Simulation summary

When La5Co2Zn2 (space group Cmce) is calculated with r²SCAN, the average volume per atom is 26.0 Å³ per atom.
When BaSrMgTaO6 (space group F-43m) is calculated with r²SCAN, the imaginary dielectric function ε_2 (interband only) at 3 eV is 0.16 and the imaginary dielectric function ε_2 (interband only) at 5 eV is 0.20.
When Rb2Ni(SO4)2·6H2O Tutton salt is calculated with r²SCAN+U, the average Bader volume of Rb is 26.9 Å3, the average Bader volume of Ni is 9.0 Å3, the average Bader volume of H is 1.7 Å3, the average Bader volume of S is 3.6 Å3 and the average Bader volume of O is 17.3 Å3.
We ran r²SCAN+rVV10 on C8H12N6NiO2S2 (space group P21/c) and found that its net spin moment is 0.00 μ_B/atom.
When Cs2KLuF6 (space group I4/m) is calculated with r²SCAN, the average Bader volume of Cs is 36.0 Å3, the average Bader volume of K is 18.2 Å3, the average Bader volume of Lu is 11.6 Å3 and the average Bader volume of F is 17.2 Å3.
We ran r²SCAN shifted to the HSE06 gap on CaAgP (space group P4/nmm) and found that its theoretical blueshift of the absorption onset from the bandgap is 0.09 eV, its direct-transition absorption onset at α = 10 × 10⁴ cm⁻¹ is 2.31 eV, its direct optical absorption coefficient α at λ = 589 nm is 7.7 per μm and its theoretical maximum power conversion efficiency of a 0.5 μm thick solar cell from direct absorption is 25.5 %.
We ran r²SCAN+U on LiMn(HPO4)2 (space group P21212) and found that its mean Bader effective charge Q_B of Li is 0.92 e, its mean Bader effective charge Q_B of Mn is 1.97 e, its mean Bader effective charge Q_B of H is 0.66 e, its mean Bader effective charge Q_B of P is 3.88 e and its mean Bader effective charge Q_B of O is -1.50 e.
When Cu3In2GaSe6 (space group C2) is calculated with HSE, the theoretical energy gap is 0.95 eV.
We ran r²SCAN on CsRu(PO4)2 (space group R-3) and found that its theoretical E_g^dir is 1.02 eV.
We ran r²SCAN shifted to the HSE06 gap on MnAlCm3S7 (space group P63) and found that its direct-transition absorption onset at α = 1 × 10⁴ cm⁻¹ is 2.94 eV, its theoretical blueshift of the absorption onset from the bandgap is 0.07 eV, its direct-transition absorption onset at α = 10 × 10⁴ cm⁻¹ is 3.27 eV, its direct optical absorption coefficient α at λ = 589 nm is 0.00 per μm and its theoretical maximum power conversion efficiency of a 0.5 μm thick solar cell from direct absorption is 5.1 %.
When Cu3AsSeS3 (space group Cm) is calculated with r²SCAN, the optical reflectivity R at 450 nm is 35 %, the optical reflectivity R at 550 nm is 31 %, the optical reflectivity R at 633 nm is 30 % and the optical reflectivity R at 650 nm is 30 %.
When Zn7Ga2 (space group P-31m) is calculated with r²SCAN, the optical reflectivity R at 450 nm is 80 %, the optical reflectivity R at 550 nm is 82 %, the optical reflectivity R at 633 nm is 90 % and the optical reflectivity R at 650 nm is 91 %.
We ran r²SCAN on AlMoSbO6 (space group P-31c) and found that its occupation n_3p per Al atom is 0.6, its centroid of the occupied Al 3p PDOS (E_VBM = 0) is -5.88 eV, its occupation n_4d per Mo atom is 3.8, its centroid of the occupied Mo 4d PDOS (E_VBM = 0) is -3.53 eV, its occupation n_5s per Sb atom is 0.7 and its centroid of the occupied Sb 5s PDOS (E_VBM = 0) is -9.82 eV.
We ran r²SCAN on WCr (space group Pm-3m) and found that its average Bader volume of W is 16.6 Å3 and its average Bader volume of Cr is 10.7 Å3.
When La2Pt (space group Pnma) is calculated with r²SCAN, the ratio of absorption cross-section to particle volume for a small sphere suspended in water at wavelengths of 400 to 700 nm is 24 μm²/μm³ and the ratio of absorption cross-section to particle volume for a small sphere suspended in water at wavelengths of 700 to 1350 nm is 5.2 μm²/μm³.
We ran r²SCAN on ScZrFeRh (space group P4mm) and found that its occupation n_3d per Sc atom is 1.8, its occupied Sc 3d band center relative to the Fermi level is -2.08 eV, its occupation n_4d per Zr atom is 3.1, its occupied Zr 4d band center relative to the Fermi level is -2.50 eV, its occupation n_3d per Fe atom is 7.0 and its occupied Fe 3d band center relative to the Fermi level is -1.47 eV.